LiBe2AlTe4 (space group I-42m)
functional: r2SCAN meta-GGA
bulk modulus: 45 GPa